First-principles data

Calculations on a substrate-free Hf0.5Zr0.5O2 film 2 cation layers thick, cut parallel to the (110) plane of the tetragonal P42/nmc crystal (indexed on a 3.6 × 3.6 × 5.2 Å cell, Hf and Zr in alternate planes, in-plane lattice relaxed, with areas as cut, bare, held to its symmetry) with r2SCAN+rVV10 (remark: this method missed its lab check; the film left that phase as it relaxed, and what it became depends on the search) yield a percentage change from bulk in the separation of cation layers 1 and 2 (labelled from the surface inwards, mean of upper and lower faces) of 2.3 %.

Calculations on a polar o-phase (Pca21) HfO2 (111) film with 5 layers of metal ions and vacuum on both sides (P ∥ c, F⁻(ads) on the P+ face and substitutional F_O on the P− face, 2 of each per 45 Å² cell) with r2SCAN+rVV10 (remark: not checked against measurements) yield an interlayer relaxation between cation layers 1 and 2 relative to the bulk (numbered from the positive polar surface) of -0.7 %, an interlayer relaxation between cation layers 2 and 3 relative to the bulk (numbered from the positive polar surface) of -2.6 %, an interlayer relaxation between cation layers 3 and 4 relative to the bulk (numbered from the positive polar surface) of -2.5 % and an interlayer relaxation between cation layers 4 and 5 relative to the bulk (numbered from the positive polar surface) of -0.6 %.

With r2SCAN+rVV10, we obtain for a freestanding (100)-oriented antipolar Pbca ZrO2 thin film with a thickness of 12 cation layers (indices based on a 10.1 × 5.3 × 5.1 Å unit cell, bare surfaces) (remark: this method missed its lab check) a percentage change from bulk in the separation of cation layers 1 and 2 (labelled from the surface inwards, mean of upper and lower faces) of -2.2 %, a percentage change from bulk in the separation of cation layers 2 and 3 (labelled from the surface inwards, mean of upper and lower faces) of 0.2 %, a percentage change from bulk in the separation of cation layers 3 and 4 (labelled from the surface inwards, mean of upper and lower faces) of -0.1 %, a percentage change from bulk in the separation of cation layers 4 and 5 (labelled from the surface inwards, mean of upper and lower faces) of -0.1 %, a percentage change from bulk in the separation of cation layers 5 and 6 (labelled from the surface inwards, mean of upper and lower faces) of -0.1 % and a percentage change from bulk in the separation of cation layers 6 and 7 (labelled from the surface inwards, mean of upper and lower faces) of 0.0 %.